Simulation summary

Calculations on the band of the O-H stretch of weakly hydrogen-bonded OH bonded to Si (one mode per cell) at the reacting site before the step O-H* + (O)2Hf(C5H5)(NMe2)* → (O)3Hf(C5H5)* + HNMe2 (earlier: HfCp(NMe2)3 binds at O-H and loses NMe2 as HNMe2, then the grafted group loses NMe2 as HNMe2 to another O-H) on amorphous SiO2 with 4.1 OH per nm² (1.5 nm² cell) with r2SCAN+rVV10 (remark: such values missed their lab check in r2SCAN+rVV10; one small patch, and a learned potential made the glass; rough for a hydrogen-bonded group) yield an anharmonic frequency (Morse estimate) of 3570 1/cm.